Calculations on an O atom (neighbours Zn at 1.91 Å (which has 4 O), In at 2.20 Å (5 O), In at 2.21 Å (6 O), In at 2.26 Å (4 O); 1.77 Å from the defect) at an O vacancy (charge +1; the missing O was bonded to 1 In and 3 Zn; nearest metals Zn at 1.7 Å, In at 1.8 Å, Zn at 2.2 Å, Zn at 2.7 Å and In at 3.2 Å) in amorphous In-Zn oxide (In:Zn = 1:2) with DFT-r2SCAN (remark: a learned potential made the glass; it may ionize in a larger cell; this form is never the stable one in HSE06) yield a l = 0 component of the spin population in the atom's PAW augmentation sphere of 0.010 electrons and a p contribution to the atom's net spin in its projector augmented-wave (PAW) sphere of 0.044 electrons.

With CCSD(T)//ωB97X-D3(BJ), we obtain for the gas-phase dissociative electron attachment e⁻ + RuF(OH) → Ru(OH) + F⁻ (remark: not checked against measurements) a reaction threshold energy from thermochemistry at 0 K of 1.92 eV.

With r²SCAN on HSE06 geometries, we obtain for the H–H complex (H_i–H_i) in polar orthorhombic hafnium(IV) oxide (No. 29) (charge +1, spin 1/2, about C1 symmetry, nucleus: Hf with 7 O at 2.05 to 2.22 Å, 4.63 Å from the atom with the most spin) (remark: this charge is never the stable one; the electron may be partly the host's own) a spin-up minus spin-down electron count in the atom's Voronoi cell of 0.014 electrons.

Calculations on solid Ga(thf)Cl3 (molecular crystal, space group P21/m, 2 formula units per primitive cell) with rev-vdW-DF2 (remark: this method missed its lab check on differences between like compounds; probably too high, as the crystal has no thermal expansion or disorder) yield a solid-to-vapor entropy change at 1 bar and 298 K of 192 J/(mol K).